[DD-PBE0 on HSE06 geometries] wurtzite aluminum nitride (P6₃mc, No. 186), S–S defect pair (S_N–S_N), -1 charge state, S = 1/2, symmetry close to Cs: net spin on all the Al atoms = 0.65 electrons, net spin on all the N atoms = 0.35 electrons, net spin on all the S atoms = 0.00 electrons
[DD-PBE0 on HSE06 geometries] α-aluminum oxide (R3̄c, No. 167), Ca–Zr defect pair (Ca_Al–Zr_Al), charge state +1, total spin 1/2, approximate point group C1: net spin on all the Al atoms = -0.02 electrons, net spin on all the Ca atoms = 0.01 electrons, net spin on all the O atoms = 1.00 electrons, net spin on all the Zr atoms = 0.00 electrons